{"compound": "AuGaBr4", "space_group": "C2/m", "system": "on the lattice of AuInBr4", "method": "HSEsol", "computed band-gap energy [eV]": 1.4}